{"formula": "HfCoSi2", "sg": "Cmcm", "xc": "r2SCAN", "a [Å]": 3.744, "b-axis length [Å]": 15.62, "cell parameter along the c axis [Å]": 3.889, "density [g/cm^3]": 8.578, "average nearest-neighbor distance [Å]": 2.336, "shortest interatomic distance [Å]": 2.124}
{"formula": "Sc3In5", "sg": "No. 65", "xc": "r2SCAN", "a [Å]": 8.896, "b-axis length [Å]": 8.981, "cell parameter along the c axis [Å]": 4.509}
{"formula": "nickel carbide (Ni3C)", "sg": "No. 167", "case": "Ta-for-Ni substitution, substituted fraction x = 1/24", "xc": "r2SCAN", "a [Å]": 4.591, "cell parameter along the c axis [Å]": 12.91, "mean dopant–neighbour distance over the 2 closest atoms [Å]": 2.101, "volume change per atom [%]": 2.566}
{"formula": "ordered ZrIn0.5Al0.5", "sg": "No. 119", "case": "Cd-for-In substitution, doped with 20% cadmium", "xc": "r2SCAN", "a [Å]": 4.168, "cell parameter along the c axis [Å]": 9.674, "mean dopant–neighbour distance over the 12 closest atoms [Å]": 3.107, "volume change per atom [%]": -0.427}
{"formula": "TaMo3Se4Te4", "sg": "No. 8", "xc": "r2SCAN+rVV10", "a [Å]": 27.94, "b-axis length [Å]": 3.456, "cell parameter along the c axis [Å]": 5.989}
{"formula": "Ti2PtNiGe2", "sg": "Pm", "xc": "r2SCAN", "a [Å]": 7.110, "b-axis length [Å]": 4.085, "cell parameter along the c axis [Å]": 13.58}
{"formula": "BiMnO3", "sg": "Pnma", "xc": "r2SCAN", "a [Å]": 5.630, "b-axis length [Å]": 7.778, "cell parameter along the c axis [Å]": 5.422, "density [g/cm^3]": 8.726, "average nearest-neighbor distance [Å]": 2.065, "shortest interatomic distance [Å]": 2.002, "experimental value": "BiMnO3 (perovskite): density 8.43 g/cm³ (from unit-cell volume)"}
{"formula": "Y2Sc3In3N8", "sg": "No. 12", "case": "P-for-N substitution (site 3 of 5), substituted fraction x = 1/16", "xc": "r2SCAN", "a [Å]": 10.52, "b-axis length [Å]": 4.706, "cell parameter along the c axis [Å]": 9.601, "mean dopant–neighbour distance over the 6 closest atoms [Å]": 2.531, "volume change per atom [%]": 4.037}
{"formula": "InGa3Al2As6", "sg": "No. 1", "case": "Si-for-As substitution (site 6 of 6), substituted fraction x = 1/12", "xc": "r2SCAN", "a [Å]": 4.049, "b-axis length [Å]": 7.041, "cell parameter along the c axis [Å]": 10.77, "mean dopant–neighbour distance over the 4 closest atoms [Å]": 2.423, "volume change per atom [%]": 0.094}
{"formula": "Hf3Zr2C2N3", "sg": "No. 8", "case": "B-for-C substitution (next to 3 Hf and 3 Zr), substituted fraction x = 1/6", "xc": "r2SCAN", "a [Å]": 5.649, "b-axis length [Å]": 3.262, "cell parameter along the c axis [Å]": 13.44, "mean dopant–neighbour distance over the 6 closest atoms [Å]": 2.318, "volume change per atom [%]": 0.804}
{"formula": "AgCuAl2Te4", "sg": "No. 82", "case": "S-for-Te substitution, substituted fraction x = 1/16", "xc": "r2SCAN", "a [Å]": 6.152, "cell parameter along the c axis [Å]": 11.98, "mean dopant–neighbour distance over the 4 closest atoms [Å]": 2.396, "volume change per atom [%]": -2.289}
{"formula": "MgNb4O10", "sg": "No. 1", "xc": "r2SCAN", "a [Å]": 5.038, "b-axis length [Å]": 5.610, "cell parameter along the c axis [Å]": 6.909}
{"formula": "Mo3VS3Se5", "sg": "No. 156", "case": "As-for-Se substitution (site 4 of 5), substituted fraction x = 1/15", "xc": "r2SCAN+D3(BJ)", "a [Å]": 3.260, "cell parameter along the c axis [Å]": 25.12, "mean dopant–neighbour distance over the 3 closest atoms [Å]": 2.517, "volume change per atom [%]": -0.470}
{"formula": "HgTeSe2", "case": "Sb-for-Se substitution in a sheet, substituted fraction x = 1/24", "xc": "HSE06", "a [Å]": 4.053, "b-axis length [Å]": 6.792, "thickness t measured between outermost atomic centres [Å]": 3.419, "d_avg (doped site to nearest atom) [Å]": 2.695, "per-atom area change ΔA/A_0 [%]": 2.344}
{"formula": "Pb3Sn2S3Te2", "sg": "No. 8", "xc": "r2SCAN", "a [Å]": 14.26, "b-axis length [Å]": 4.330, "cell parameter along the c axis [Å]": 10.98}
{"formula": "pyrochlore calcium pyroantimonate", "case": "P-for-Sb substitution, substituted fraction x = 1/8", "xc": "r2SCAN", "a [Å]": 10.22, "mean dopant–neighbour distance over the 6 closest atoms [Å]": 1.754, "volume change per atom [%]": -3.475}
{"formula": "Mg6SnO8", "sg": "Fm-3m", "case": "Ag substituting for Mg, 1 in 24", "xc": "HSE06", "a [Å]": 8.571, "mean dopant–neighbour distance over the 6 closest atoms [Å]": 2.255, "volume change per atom [%]": 1.340}
{"formula": "Sn2GeSi3N8", "sg": "No. 8", "case": "O-for-N substitution (site 1 of 6), substituted fraction x = 1/16", "xc": "r2SCAN", "a [Å]": 10.04, "b-axis length [Å]": 5.854, "cell parameter along the c axis [Å]": 6.103, "mean dopant–neighbour distance over the 4 closest atoms [Å]": 2.229, "volume change per atom [%]": 3.513}
{"formula": "Pt5Pd2Zn", "sg": "No. 12", "xc": "r2SCAN", "a [Å]": 5.510, "b-axis length [Å]": 5.510, "cell parameter along the c axis [Å]": 8.327}
{"formula": "SrAlNbO5", "sg": "No. 15", "case": "Ta-for-Nb substitution, substituted fraction x = 1/4", "xc": "r2SCAN", "a [Å]": 6.873, "b-axis length [Å]": 9.129, "cell parameter along the c axis [Å]": 7.438, "mean dopant–neighbour distance over the 6 closest atoms [Å]": 1.982, "volume change per atom [%]": -0.008}
{"formula": "InGaAsSb", "sg": "No. 31", "xc": "r2SCAN", "a [Å]": 4.305, "b-axis length [Å]": 8.718, "cell parameter along the c axis [Å]": 6.078}
{"formula": "CaRh3GaGe", "sg": "No. 187", "case": "Li-for-Ga substitution, substituted fraction x = 1/6", "xc": "r2SCAN", "a [Å]": 5.636, "cell parameter along the c axis [Å]": 3.709, "mean dopant–neighbour distance over the 6 closest atoms [Å]": 2.501, "volume change per atom [%]": -0.448}
{"formula": "Yb5Cu2Cd", "sg": "No. 69", "case": "Hf-for-Yb substitution (3-fold site), substituted fraction x = 1/20", "xc": "PBEsol", "a [Å]": 10.69, "b-axis length [Å]": 10.72, "cell parameter along the c axis [Å]": 13.61, "mean dopant–neighbour distance over the 3 closest atoms [Å]": 2.729, "volume change per atom [%]": -1.873}
{"formula": "rhodium triphosphide (RhP3)", "sg": "No. 204", "case": "Ru-for-Rh substitution, substituted fraction x = 1/8", "xc": "r2SCAN", "a [Å]": 8.023, "mean dopant–neighbour distance over the 6 closest atoms [Å]": 2.334, "volume change per atom [%]": -0.121}